DFT results

We ran r2SCAN+rVV10 on a surface Si atom (bonded to Si and 2 Ge, and to O of the adsorbate; 0.1 Å below the adsorbate-free surface's top heavy atom) beside reacted acetic acid (turned into C2H5O2 (with H from the slab, on Si)) on Si0.5Ge0.5(100)-(2×1), with one H on each dimer atom (coverage 0.82 per nm²) (remark: one random arrangement of the alloy; other products may be lower) and found that its bond length Si-Si is 2.37 Å, its shortest bond length Si-Ge is 2.39 Å, its longest bond length Si-Ge is 2.44 Å and its bond length Si-O (to the adsorbate) is 1.66 Å.
When interstitial Si (Siᵢ) in c-Si (defect charge -1, point group C2v) is calculated with RPBE at r2SCAN's lattice, the bond length Si-Si (the shortest at the defect, 64-site cell, one k-point) is 2.278 Å.